{"compound": "BCdLiO3", "space_group": "P-1", "system": "(110) slab, thickness t = 13.1 Å", "method": "HSEsol", "EA [eV]": 2.29}
{"compound": "Al2NbNi", "space_group": "I-4m2", "system": "(100) slab, thickness t = 7.5 Å", "method": "GGA-PBEsol", "E_surf [J m⁻²]": 2.01}
{"compound": "InSn4Ti4Tl3", "space_group": "Cm", "method": "GGA-PBEsol", "volume [Å^3/atom]": 20.9}
{"compound": "Co5IrV6", "space_group": "Immm", "method": "PET-OMat-S (machine-learned potential)", "arithmetic mean of the Voigt and Reuss shear moduli [GPa]": 45.35, "Hill Young's modulus EH [GPa]": 126.1, "Γ-point frequency of the computational cell's topmost phonon branch [cm⁻¹]": 292.7, "Poisson's ratio νH in the Hill approximation": 0.390, "longitudinal wave speed cL in a polycrystal [km s⁻¹]": 5.364, "transverse elastic wave velocity in the polycrystal [km s⁻¹]": 2.278}